DFT results

With rev-vdW-DF2, we obtain for CH3O adsorbed on Ru(0001) precovered with 2.5 acac per nm² (1.59 nm² cell, acac: acetylacetonate) (remark: this method missed its lab check on clean surfaces; the clean surface's cell may differ in width) a change in adsorption energy relative to the clean surface (positive = weaker binding) of 0.16 eV.